Calculated properties

[r2SCAN] Ta2Nb5V (I4/mmm): calculated E_g = 0.00 eV
[r2SCAN] Mg2ScNb3N6 (C2/m, monoclinic): worst-axis resistivity scaling figure of merit ρ_0 × λ = 24.6 ×10⁻¹⁶ Ω m²
[r2SCAN] Ti2V2Zn (I4/mmm): Im ε_inter at ħω = 0.5 eV = 60, Im ε_inter at ħω = 0.75 eV = 37, Im ε_inter at ħω = 1 eV = 33, Im ε_inter at ħω = 1.25 eV = 31, Im ε_inter at ħω = 1.5 eV = 26, Im ε_inter at ħω = 2 eV = 22
[r2SCAN] CuC2N8·H2O (C2/c, monoclinic): magnetic moment per atom = 0.00 μB/atom
[r2SCAN] Mg3Pd2Ga (Fd-3m, cubic): volume = 17.3 Å3/atom
[r2SCAN] Li3PdIn2O6 (C2/m, monoclinic): magnetic moment per atom = 0.00 μB/atom
[r2SCAN] Ag2HgSiSe2S2 (Fmm2, orthorhombic): m_e* = 0.15 mₑ
[r2SCAN] ZrCo4Sn6 (I-42m, tetragonal): plasma energy = 2.62 eV, RMS Fermi velocity = 3.17 ×10⁵ m/s, product of resistivity and mean free path = 23.9 ×10⁻¹⁶ Ω m², smallest principal plasma frequency = 2.58 eV, largest intraband plasma frequency = 2.70 eV, resistivity–mean free path product along the best axis = 21.6 ×10⁻¹⁶ Ω m²
[r2SCAN+rVV10] Rb3Sc2TiTe6 (C2/m, monoclinic): electron effective mass along [010] = 2.0 mₑ, electron effective mass at 3° from the a axis = 2.4 mₑ, electron effective mass at 3° from the normal to the ab plane = 7.8 mₑ
[r2SCAN] Zr2TiSnO8 (P2, monoclinic): mean Bader charge on zirconium atoms = 2.70 e, mean Bader charge on titanium atoms = 2.38 e, mean Bader charge on tin atoms = 2.61 e, mean Bader charge on oxygen atoms = -1.30 e
[r2SCAN+rVV10] Co2Nb4MoSe12 (C2/m): magnetic moment per atom = 0.00 μB/atom
[r2SCAN] CrMn2GeN (I4/mcm): compression modulus = 100 GPa
[r2SCAN + SOC] half-Heusler ScNiSb: valence-band split-off energy = 0.10 eV, hole-band spin splitting = 0.00 meV, energy separation of the spin-split conduction bands = 3 meV, k-linear conduction-band spin-splitting coefficient = 0.14 eV Å
[r2SCAN+rVV10] Ba2SrSnO (Imma, orthorhombic): number of electrons in occupied 2p states per O atom = 5.3, occupied O 2p band center relative to the Fermi level = -4.07 eV
[r2SCAN + SOC] CsKBe2Cl6 (C2/c): electronic band gap at the r2SCAN+SOC level = 6.05 eV
[r2SCAN] Sr2(CN2)Cl2 (C2/m, monoclinic): elastic tensor component C46 = 2.2 GPa
[HSE06] Tl2Cu3PdF12 (C2, monoclinic): calculated minimum direct energy gap = 3.14 eV, calculated E_gap with SO coupling = 3.12 eV
[r2SCAN] ZnIn4Ga (I422, tetragonal): elastic tensor component C11 = 55.7 GPa, elastic tensor component C12 = 40.2 GPa, elastic tensor component C13 = 46.2 GPa, elastic tensor component C33 = 51.4 GPa, elastic tensor component C44 = 8.2 GPa, elastic tensor component C66 = 10.2 GPa
[r2SCAN] MoFeRh2 (I4/mmm, tetragonal): μ_0M_s = 0.58 T, spin polarization at the Fermi level = -31 %
[r2SCAN] Y2Ga12Al (P4/nbm, tetragonal): ΔH_f = -0.27 eV atom⁻¹
[r2SCAN] Rb3PbMg2F9 (P-3m1, trigonal): basal-plane hole effective mass = 3.6 mₑ
[r2SCAN+rVV10 shifted to the HSE06 gap] InSnS2Br (P2_1/m, monoclinic): n (λ = 589 nm, E nearly ⊥ bc) = 2.61, n at 589 nm along the indicatrix axis 6° from the crystallographic c axis = 2.69, b-axis refractive index at 589 nm = 2.88
[r2SCAN+rVV10] Cs2CaBr4 (I4/mmm): E_hull = 8 meV/atom, cohesive energy of the solid = 3.58 eV atom⁻¹, mass density = 3.68 g/cm3
[r2SCAN] NbV4Mo3 (Pmmm, orthorhombic): Nb 4d partial density of states at the Fermi level per eV per Nb atom = 0.97, V 3d partial density of states at the Fermi level per eV per V atom = 1.04, Mo 4d partial density of states at the Fermi level per eV per Mo atom = 0.61
[r2SCAN] CuGa6 (Cmcm, orthorhombic) (remark: elastically unstable): elastic tensor component C11 = 101 GPa, elastic tensor component C12 = 53.7 GPa, elastic tensor component C13 = 57.7 GPa, elastic tensor component C22 = 88.5 GPa, elastic tensor component C23 = 52.2 GPa, elastic tensor component C33 = 116 GPa
[r2SCAN] Pd2CuAu6 (C2/m): total DOS at the Fermi energy calculated with SOC = 0.29 per eV per atom
[r2SCAN] PdPtZn (Cm): CIELAB lightness L* = 82, CIELAB red-green coordinate a* = 1, CIE b* = 5, C*_ab = 5
[r2SCAN] Cu2ZnAlSe4 (I-42m, tetragonal): plasma energy = 2.53 eV, RMS Fermi velocity = 2.76 ×10⁵ m/s, product of resistivity and mean free path = 23.6 ×10⁻¹⁶ Ω m², smallest principal plasma frequency = 2.24 eV, largest intraband plasma frequency = 2.66 eV, resistivity–mean free path product along the best axis = 21.6 ×10⁻¹⁶ Ω m²
[r2SCAN] dicalcium ruthenate (Cmce, orthorhombic): number of electrons in occupied 4d states per Ru atom = 5.9, occupied Ru 4d band center relative to the Fermi level = -4.05 eV, number of electrons in occupied 2p states per O atom = 5.1, occupied O 2p band center relative to the Fermi level = -4.13 eV
[r2SCAN+U] potassium hypochromate (Fmm2, orthorhombic): number of electrons in occupied 3p states per K atom = 5.9, mean energy of the filled potassium 3p states measured from the valence band edge = -14.20 eV, number of electrons in occupied 3d states per Cr atom = 3.9, mean energy of the filled chromium 3d states measured from the valence band edge = -4.86 eV, number of electrons in occupied 2p states per O atom = 5.0, mean energy of the filled oxygen 2p states measured from the valence band edge = -3.76 eV
[r2SCAN] MnPdZnGa (F-43m, cubic): shortest Mn–Ga distance = 2.65 Å, shortest Mn–Zn distance = 2.65 Å, shortest Pd–Zn distance = 2.65 Å
[r2SCAN] Ca5PdPt4 (P4/mmm): real part of the dielectric constant at a wavelength of 633 nm = -16, imaginary part of the dielectric function at 633 nm = 13